DFT results

Within PBEsol ΔSCF on r2SCAN+rVV10 geometries, an Al atom (bonded to 3 Cl, and to Ge of the surface) of intact adsorbed AlCl3 on unpassivated germanium (100) in the p(2×2) tilted-dimer structure (surface concentration Γ = 0.78 nm⁻²) (remark: its lab check passed, but had no case like this; its calibration, in a metal, may not carry over) is found to have an Al 2p3/2 BE (vs. E_vac of the adsorbate-free surface, one-point calibration to experiment) of 78.87 eV. Within LAK on r2SCAN geometries, lead-doped GaAs (F-43m) with a dopant concentration of 6.9×10²⁰ atoms/cm³ (3.12% of the gallium replaced) (periodically repeated neutral dopants, lattice constants fixed at the undoped r2SCAN values, no SOC) (remark: not checked against measurements; its carriers are neither clearly free nor bound) is found to have a theoretical mean energy of the majority-spin Pb s level in the gap relative to the VBM of 1.25 eV, a theoretical majority-spin Pb s gap-level bottom above the VBM of 0.91 eV, a theoretical top of the majority-spin-channel Pb s defect band in the gap, referenced to the VBM of 1.36 eV, an occupation of the in-gap Pb s level in the majority-spin channel of 96 % and a Pb character of the majority-spin Pb s level in the band gap of 27 %. Within r2SCAN+rVV10 with HSE06 band edges + a hydrogenic model with r2SCAN's band mass, the point defect Li_i in AlSb (under the most favourable growth conditions for the dopant, Δμ_Li = -0.85 eV relative to the elemental phase) (remark: a lower state may be missing; not checked against measurements) is found to have a charge-state 0 formation energy (EF at the VB maximum) of 1.35 eV. Within r2SCAN+rVV10, a V monomer on Ir(100) is found to have a nearest-neighbour distance to Ir at the saddle point for the most facile hop of 2.24 Å, an adatom height at the transition state of the easiest hop, relative to the clean surface's outermost atom of 1.74 Å, a QTAIM (Bader) charge at the saddle point of the lowest-barrier hop of 1.06 e and a magnitude of the Hirshfeld atomic spin population N↑ − N↓ of the adatom at the easiest hop's saddle point of 1.66 μ_B. Within rev-vdW-DF2, atomic I adsorbed on Al-terminated Ni2Al3(10-11) (remark: this method missed its lab check) is found to have an E_ads (negative if bound) of -3.35 eV and an E_f (vs. HI(g), H2(g)) of -2.23 eV. Within DFT-r2SCAN, CoSi (P2_13) (B20 structure, tensile strain along [110] with all other stress components zero) is found to have a volume change at 1% tensile strain of 0.5 %, a volume change at 2.5% tensile strain of 1.2 %, a volume change at 5% tensile strain of 2.4 %, a volume change at 7.5% tensile strain of 3.6 %, a volume change at 10% tensile strain of 4.8 % and a volume change at 12.5% tensile strain of 5.8 %. The point defect P_Al in ordered In0.125Al0.875N (Cm) (alloy with ordered site occupancy, 2a crystallographic site with 4 adjacent nitrogen atoms, 1.91 Å away on average, μi set to the energy per atom of each pure element) was studied in DFT-HSE06 (remark: not checked against measurements), where its charge-state -2 formation energy (EF at the VB maximum) equals 13.98 eV. Within DFT-PBEsol, anatase TiO2 with 1 Zn for Ti and 1 interstitial Zn in 16 formula units (lowest arrangement found, stress-free, space group Pm, the ideal anatase cell's axes a ≤ b) (remark: not checked against measurements; functionals give different space groups; includes local shifts around the defects) is found to have an avg. Ti polar shift ∥ a of 0.004 Å, an avg. Ti polar shift ∥ b of 0.000 Å and an average polar displacement of Ti along c of 0.005 Å.